C in place of O with additional H near the interface of amorphous SiO2 atop amorphous InGaZnO4 in model 2, 1.7 Å into the a-SiO2 from interface 1 / r2SCAN (remark: one site in one model; shallow levels aren't counted; the passivant doesn't stay bonded at the defect; includes a wider rearrangement of the stack) / stable charge with the Fermi level at the VBM of amorphous InGaZnO4 3 e / stable charge with the Fermi level at the CBM of amorphous InGaZnO4 1 e